DFT results

WC run on In2KCsCl6 (space group No. 146) (remark: doubtful: it includes the strain energy of another functional's geometry) finished: mixing energy relative to KInCl3 and CsInCl3 in the R3 structure = 3.395 meV atom⁻¹